First-principles data

r2SCAN meta-GGA gives the neutral point defect V_O (10-fold site) in Hf3NbO8 in I-42m (24-site supercell) (remark: doubtful) a D(E) averaged from about 0.4 eV below to about 0.4 eV above EF of 0.289 states/eV per atom.
BLYP predicts that the (100) surface plane of MnFe6 in C2/m (4.4 Å thick) has a D(E) averaged from about 0.2 eV below to about 0.2 eV above EF of 1.287 states/eV per atom, a spin polarization P close to the Fermi level of -21.64 % and a maximum spin magnetic moment on a single atom of 2.738 μB.
DFT (PBE) gives a neutral N vacancy in WN in P-3m1 (36-atom cell, W-rich) (remark: doubtful: it includes the strain energy of another functional's geometry) a ΔEf of 0.7 eV.
PBE+D3(BJ) gives the neutral point defect V_Ge (site 2 of 2) in ordered Ge1.5Si1.5N4 in C2 (28-site supercell) a calculated widest DOS gap near the Fermi level EF of 2.140 eV and a calculated ε(lowest unoccupied) − ε(highest occupied) of 0.000 eV.